DFT results

| crystal | space group | system | method | formation energy from the elements [eV/atom] | measured |
|---|---|---|---|---|---|
| U2H2Te | I4/mmm | - | PBE | -0.3 | - |
| GaSrGeH | P3m1 | - | HSE06 | -0.5 | - |
| V4Mn3Cs4O15 | R-3 | - | r²SCAN+U | -2.3 | - |
| WLi2Se4 | I-42m | - | r²SCAN | -0.8 | - |
| NbTiSi | P-62m | - | r²SCAN | -0.7 | - |
| YbI2 (ytterbium(II) iodide) | Pnma | - | r²SCAN+rVV10 | -1.6 | - |
| Sn4Ir4Ba3 | I-43m | - | PBE | -0.5 | - |
| La5Pt2Te | I4/mcm | - | PBE | -1.0 | - |
| U3B2C3 | Cmmm | - | r²SCAN | -0.4 | - |
| TlLiO2 | I-42d | - | r²SCAN | -1.2 | - |
| Mo2AuS4Br | Pmm2 | - | r²SCAN+rVV10 | -0.7 | - |
| Ta4HfGe3B | Cmcm | - | PBE | -0.5 | - |
| TlAg5S3 | P63/mcm | - | HSE06 | -0.2 | - |
| ordered ZrBr0.5Cl1.5 | P-6m2 | - | HSEsol | -1.8 | - |
| CrAl2 | I4/mmm | no spin | r²SCAN | 0.1 | - |
| Hg6Sm7Si2 | I4/mmm | - | r²SCAN | -0.5 | - |
| tetragonal spinel nickel chromite | - | - | r²SCAN+U | -2.0 | NiCr2O4 (phase not stated): formation enthalpy -1374.1 kJ/mol (298 K) |
| PbFCl-type calcium fluorochloride | - | - | PBE | -3.2 | - |
| Cu3Tl2O4 | C2/m | - | r²SCAN+rVV10 | -0.6 | - |
| LiMnSi2O6 | Cmce | - | r²SCAN+U | -2.7 | - |
| MgVO2(OH)2 | P21/c | - | r²SCAN+D3 | -2.2 | - |
| ferroelectric orthorhombic hafnium oxide | - | - | r²SCAN | -3.8 | HfO2 (phase not stated): formation enthalpy -271.1 kcal/mol (298 K) |
| Ni2Hg3Te2Cl6 | P-3m1 | - | PBE | -0.5 | - |
| CuLa2RbS4 | Cmcm | - | r²SCAN | -2.0 | - |